With DFT (PBEsol), we obtain for a neutral Si vacancy in B20 RhSi [P213] (32-atom cell) a calculated gap between filled and empty levels of 0.000 eV.
Calculations on arsenic substituting for tellurium (As<sub>Te</sub>) (site 1 of 6) in Bi<sub>3</sub>SbTe<sub>6</sub> [P1] (1 in 18) with DFT-LDA yield a calculated gap between filled and empty levels of 0.000 eV.
With PBE0, we obtain for ordered Sn<sub>0.375</sub>Si<sub>0.125</sub>Ge<sub>0.5</sub> [P3m1] (remark: doubtful: the step to a band edge, which was taken from another method's bands, may not hold here) a calculated gap between filled and empty levels of 0.000 eV.
Calculations on oxygen substituting for nitrogen (O<sub>N</sub>) in a sheet of boron nitride (BN) (1 in 16) with HSE06 hybrid DFT yield a calculated gap between filled and empty levels of 0.000 eV.